According to DFT (LDA), SrGe2I3Br3 (space group Cm) (remark: doubtful: it includes the strain energy of another functional's geometry) has a ΔH_mix relative to SrGe2Br6 (C2/m) and SrGe2I6 (C2/m) of 1.052 meV/atom.